At the GGA-PBEsol level, Al<sub>2</sub>Y (#139) (in the Mg<sub>2</sub>Y lattice) shows a density of states within about 0.2 eV of the Fermi energy of 0.909 states/eV per atom and a ⟨v<sub>F</sub>⟩ of 4.901 10⁵ m/s.
At the r2SCAN+rVV10 level, PbClI (#156) (in the CaClI lattice) (remark: without LO-TO splitting) shows an ω<sub>max</sub>(Γ) of 173 cm^-1.
At the PBEsol+DMFT level, CdVAlO<sub>4</sub> (#74) shows a largest local d moment surviving at long times in the paramagnet of 1.969 μB and a maximum instantaneous local moment of a d shell of 2.155 μB.
According to rev-vdW-DF2, Hf2SnSe6 (P-3m1) has a lowest zone-center optical phonon frequency (negative if imaginary) of -26.41 cm^-1.
According to GGA-PBEsol, LuMoN3 (Cmcm) has an aggregate shear-wave velocity V<sub>S</sub> of 3.030 km/s and a Θ<sub>D</sub> (elastic) of 431.7 K.
According to HSE, InRbCs2F6 (R-3, #148) has a calculated smallest direct gap of 7.891 eV.
According to r²SCAN, RbBeAs (#187) has an effective mass of electrons of 0.28 mₑ.
At the PBEsol+DMFT level, Ta10VMo (C2/m) shows a calculated band gap of 0.00 eV.
At the HSE level, GaAlInB<sub>2</sub>N<sub>5</sub> (#8) shows a calculated smallest direct gap of 3.257 eV.
According to HSE, Cs<sub>2</sub>NaAsBr<sub>2</sub>Cl<sub>4</sub> (#139) has a frequency of the highest optical mode at Γ in the computed cell of 254.8 cm^-1 and a directional harmonic mean hole mass ⟨1/m<sub>h</sub>*⟩⁻¹ of 2.186 mₑ.
At the HSE level, AgHg<sub>2</sub>GaTe<sub>4</sub> (#121) shows a calculated smallest direct gap of 0.556 eV.
At the GGA-PBEsol level, LiRh<sub>2</sub>Ga (#225) (remark: without LO-TO splitting) shows an ω<sub>max</sub>(Γ) of 454 cm^-1.